Q: What does r2SCAN give for Gd6O12W (R-3)?
A: The elastic stiffness C15 is 3.7 GPa.

Q: What does r2SCAN give for AsNb (P63/mmc)?
A: The elastic stiffness C11 is 202 GPa, the elastic stiffness C12 is 121 GPa, the elastic stiffness C13 is 142 GPa, the elastic stiffness C33 is 335 GPa and the elastic stiffness C44 is 188 GPa.

Q: What does r2SCAN give for Co3Mg2Ni (R-3m)?
A: The elastic stiffness C11 is 215 GPa, the elastic stiffness C12 is 92.0 GPa, the elastic stiffness C13 is 66.8 GPa, the elastic stiffness C33 is 226 GPa, the elastic stiffness C44 is 43.0 GPa and the elastic stiffness C14 is 2.7 GPa.

Task: estimate the r2SCAN result for Lu3Ni6Si2 (Im-3m).
Answer: elastic stiffness C11 224 GPa, elastic stiffness C12 97.4 GPa and elastic stiffness C44 99.6 GPa

Task: estimate the r2SCAN result for AsDyORu (P4/nmm).
Answer: elastic stiffness C11 221 GPa, elastic stiffness C12 107 GPa, elastic stiffness C13 80.8 GPa, elastic stiffness C33 130 GPa, elastic stiffness C44 39.9 GPa and elastic stiffness C66 105 GPa

Q: What does r2SCAN give for Ge4Mo3Y2 (Pnma)?
A: The elastic stiffness C44 is 109 GPa, the elastic stiffness C55 is 88.1 GPa and the elastic stiffness C66 is 91.8 GPa.

Q: What does r²SCAN+rVV10 give for CY2 (P-3m1)?
A: The elastic stiffness C11 is 140 GPa, the elastic stiffness C12 is 48.3 GPa, the elastic stiffness C13 is 18.7 GPa, the elastic stiffness C33 is 120 GPa, the elastic stiffness C44 is 9.0 GPa and the elastic stiffness C14 is -3.9 GPa.

Q: What does r2SCAN give for BiNTi3 (Cmcm)?
A: The elastic stiffness C11 is 198 GPa, the elastic stiffness C12 is 84.2 GPa, the elastic stiffness C13 is 89.2 GPa, the elastic stiffness C22 is 128 GPa, the elastic stiffness C23 is 99.5 GPa and the elastic stiffness C33 is 246 GPa.

Task: estimate the r²SCAN+rVV10 result for C16H11N3 (P-1).
Answer: elastic stiffness C24 -2.2 GPa, elastic stiffness C25 0.0 GPa, elastic stiffness C26 -2.6 GPa, elastic stiffness C34 4.4 GPa, elastic stiffness C35 -0.5 GPa and elastic stiffness C36 1.4 GPa

Q: What does r2SCAN give for AgCa3Pd2 (P4/mmm)?
A: The elastic stiffness C11 is 87.6 GPa, the elastic stiffness C12 is 37.7 GPa, the elastic stiffness C13 is 36.9 GPa, the elastic stiffness C33 is 78.1 GPa, the elastic stiffness C44 is 25.1 GPa and the elastic stiffness C66 is 24.5 GPa.

Task: estimate the r²SCAN+rVV10 result for C8H17B10NO (P21).
Answer: elastic stiffness C46 -0.8 GPa

Q: What does r2SCAN give for Al3Au2Sr2 (C2/m)?
A: The elastic stiffness C11 is 93.6 GPa, the elastic stiffness C12 is 41.0 GPa, the elastic stiffness C13 is 31.2 GPa, the elastic stiffness C22 is 130 GPa, the elastic stiffness C23 is 52.1 GPa and the elastic stiffness C33 is 106 GPa.

Task: estimate the r²SCAN+rVV10 result for HfS4Sb (C2/m).
Answer: elastic stiffness C46 -15.1 GPa

Task: estimate the r²SCAN+rVV10 result for ZnC6H2O4N2·2H2O (P-1).
Answer: elastic stiffness C11 77.5 GPa, elastic stiffness C12 27.2 GPa, elastic stiffness C13 51.3 GPa, elastic stiffness C22 33.5 GPa, elastic stiffness C23 25.3 GPa and elastic stiffness C33 94.3 GPa

Task: estimate the r2SCAN result for Ga4NiSr (Cmcm).
Answer: elastic stiffness C11 139 GPa, elastic stiffness C12 33.0 GPa, elastic stiffness C13 57.6 GPa, elastic stiffness C22 109 GPa, elastic stiffness C23 33.0 GPa and elastic stiffness C33 115 GPa

Q: What does r2SCAN give for CoFe4Rh (C2/m)?
A: The elastic stiffness C44 is 123 GPa, the elastic stiffness C55 is 103 GPa, the elastic stiffness C66 is 125 GPa, the elastic stiffness C15 is -32.2 GPa, the elastic stiffness C25 is -2.6 GPa and the elastic stiffness C35 is 30.5 GPa.

Task: estimate the r2SCAN result for AlMoTaTi (P4mm).
Answer: elastic stiffness C11 273 GPa, elastic stiffness C12 127 GPa, elastic stiffness C13 117 GPa, elastic stiffness C33 246 GPa, elastic stiffness C44 85.1 GPa and elastic stiffness C66 87.7 GPa

Q: What does r2SCAN give for Pd2P2O7 (C2/c)?
A: The elastic stiffness C44 is 67.8 GPa, the elastic stiffness C55 is 47.0 GPa, the elastic stiffness C66 is 46.4 GPa, the elastic stiffness C15 is -14.5 GPa, the elastic stiffness C25 is 21.2 GPa and the elastic stiffness C35 is 16.5 GPa.

Task: estimate the r2SCAN result for CuAu-type IrNb.
Answer: elastic stiffness C11 452 GPa, elastic stiffness C12 153 GPa, elastic stiffness C13 202 GPa, elastic stiffness C33 472 GPa, elastic stiffness C44 135 GPa and elastic stiffness C66 49.2 GPa

Q: What does r2SCAN give for Ga2Sr4Zn (I4/mmm)?
A: The elastic stiffness C11 is 50.4 GPa, the elastic stiffness C12 is 18.0 GPa, the elastic stiffness C13 is 12.7 GPa, the elastic stiffness C33 is 48.8 GPa, the elastic stiffness C44 is 19.2 GPa and the elastic stiffness C66 is 17.6 GPa.

Q: What does r2SCAN give for Ca3Rh2Sr2 (C2/m)?
A: The elastic stiffness C46 is -1.4 GPa.

Task: estimate the r2SCAN result for Mo3Ti4V4 (C2/m).
Answer: elastic stiffness C46 -7.9 GPa

Task: estimate the r2SCAN result for BiO6PZn2 (Pnma).
Answer: elastic stiffness C44 31.4 GPa, elastic stiffness C55 48.9 GPa and elastic stiffness C66 21.7 GPa

Task: estimate the r²SCAN+rVV10 result for ErW(CN)8·4H2O (P4/nmm).
Answer: elastic stiffness C11 75.8 GPa, elastic stiffness C12 14.2 GPa, elastic stiffness C13 31.4 GPa, elastic stiffness C33 43.6 GPa, elastic stiffness C44 26.4 GPa and elastic stiffness C66 7.3 GPa

Task: estimate the r²SCAN+U result for BiMnO6Sn (Pc).
Answer: elastic stiffness C46 -14.3 GPa

Task: estimate the r2SCAN result for NdS6Tm3 (P21/m).
Answer: elastic stiffness C11 134 GPa, elastic stiffness C12 39.7 GPa, elastic stiffness C13 58.8 GPa, elastic stiffness C22 143 GPa, elastic stiffness C23 54.5 GPa and elastic stiffness C33 147 GPa

Q: What does r2SCAN give for MgPt6Y (P4/mmm)?
A: The elastic stiffness C11 is 269 GPa, the elastic stiffness C12 is 157 GPa, the elastic stiffness C13 is 158 GPa, the elastic stiffness C33 is 269 GPa, the elastic stiffness C44 is 95.3 GPa and the elastic stiffness C66 is 88.9 GPa.

Task: estimate the r2SCAN result for Al2CoFeIr2V2 (P-4m2).
Answer: elastic stiffness C11 377 GPa, elastic stiffness C12 93.5 GPa, elastic stiffness C13 171 GPa, elastic stiffness C33 283 GPa, elastic stiffness C44 139 GPa and elastic stiffness C66 62.3 GPa

Q: What does r²SCAN+rVV10 give for AuCrSrTe3 (P21/m)?
A: The elastic stiffness C11 is 47.6 GPa, the elastic stiffness C12 is 28.1 GPa, the elastic stiffness C13 is 36.1 GPa, the elastic stiffness C22 is 92.4 GPa, the elastic stiffness C23 is 31.2 GPa and the elastic stiffness C33 is 73.2 GPa.

Task: estimate the r2SCAN result for As2Hf3Ni4Sb2 (I-42m).
Answer: elastic stiffness C11 224 GPa, elastic stiffness C12 74.0 GPa, elastic stiffness C13 82.4 GPa, elastic stiffness C33 211 GPa, elastic stiffness C44 67.1 GPa and elastic stiffness C66 72.5 GPa

Q: What does r2SCAN give for BaIn6Pt4 (I-42m)?
A: The elastic stiffness C11 is 172 GPa, the elastic stiffness C12 is 49.8 GPa, the elastic stiffness C13 is 64.3 GPa, the elastic stiffness C33 is 182 GPa, the elastic stiffness C44 is 51.2 GPa and the elastic stiffness C66 is 37.0 GPa.

Task: estimate the r2SCAN result for IrRh2S6 (C2/m).
Answer: elastic stiffness C46 7.7 GPa